Simulation summary

Formula, System, Method, Remark, Reverse barrier (from the adsorbed products) [eV]
"hydroxylated (101) surface of α-cristobalite SiO2, 4.9 OH nm⁻², all single silanols", "reaction O-SiH(NMe2)2* + NH3 → O-SiH(NH2)(NMe2)* + HNMe2 (co-reactant's ligand exchange; following O-H* + SiH(NMe2)3 → O-SiH(NMe2)2* + HNMe2; the grafted Si is bonded to one O of the surface), 1.63 nm² surface cell", rev-vdW-DF2//r²SCAN+rVV10, r2SCAN+rVV10 missed its lab check on barriers; a higher saddle may lie on the way; the saddle covers only a later part of the step; the saddle covers only part of the step; the saddle may be that of another motion, 0.54